Computed values

DFT (PBEsol) gives TiO$_{2}$ (P4$_{2}$/nmc) (at 8 GPa) a lowest optical phonon at the zone centre (negative if imaginary) of -113.4 cm⁻¹.
SevenNet-0+D3(BJ) (machine-learned potential) predicts that HfZr$_{3}$S$_{2}$Se$_{6}$ (Pm) (+3% uniaxial strain along [010], other dimensions held) has an energy relative to the unstrained cell of 6.174 meV/atom and a uniaxial stress, positive in tension of 2.701 GPa.